DFT results

At the PBEsol level, the Ti-Nb-Au compound Ti₃Nb₃Au₂ (R32) shows a ΔH_f of -0.3 eV/atom.
According to LDA, the Ni-Ga-Al compound Ni₃Ga₂Al (P3̄m1) has a ΔH_f of -0.5 eV/atom.
At the PET-MAD-S 1.6 (machine-learned potential) level, PtPbS (Pca21) shows a ΔH_f of -0.4 eV/atom.
At the PET-OMat-S (machine-learned potential) level, CdScSe2 (R-3m) shows a ΔH_f of -1.0 eV/atom.
According to MACE-MPA-0 (machine-learned potential), AuCd-type IrMo has a ΔH_f of -0.3 eV/atom.
At the r2SCAN level, magnesium gold arsenide (MgAuAs) (P6₃mc) shows a ΔH_f of -0.4 eV/atom.
At the PBEsol level, the Co-Rh-Al compound Co₂RhAl (P4/mmm) shows a ΔH_f of -0.3 eV/atom.
According to vdW-DF3-opt1, the Mg-Sc-Ag compound Mg₂ScAg (F4̄3m) has a ΔH_f of -0.2 eV/atom.
According to LDA, Br₂ClRb₃ (P3̄m1) has a ΔH_f of -2.2 eV/atom.
At the LDA level, PbSSeSr (P4/mmm) shows a ΔH_f of -1.4 eV/atom.
At the PBEsol level, magnesium mercury telluride (MgHg₃Te₄) (P4̄3m) shows a ΔH_f of -0.3 eV/atom.
According to r2SCAN, the Rh-Ir-Mg compound RhIr₂Mg₃ (P4/mmm) has a ΔH_f of -0.3 eV/atom.